Calculated properties

With rev-vdW-DF2, we obtain for Mo(PhMe) adsorbed on Mo(110) precovered with 9.1 O per nm² (cell cross-section 1.75 nm^2) (remark: this method missed its lab check on clean surfaces; an adsorbate's ring lies on the surface, and has nearly left its metal; the clean surface was searched harder than the layer; the clean surface's cell may differ in width; it binds differently on the clean surface) an adsorption energy difference from the bare surface (positive if weaker) of 0.65 eV.
Calculations on Ru(Me-amd)2(CO)2 adsorbed on Ru(0001) precovered with 15.7 Zn per nm² (1.59 nm² cell, Me-amd: N,N'-dimethylacetamidinate) with RPBE//rev-vdW-DF2 (remark: the same calculation in rev-vdW-DF2 missed its lab check on clean surfaces; the clean surface was searched harder than the layer; it binds differently on the clean surface) yield an adsorption energy difference from the bare surface (positive if weaker) of 1.14 eV.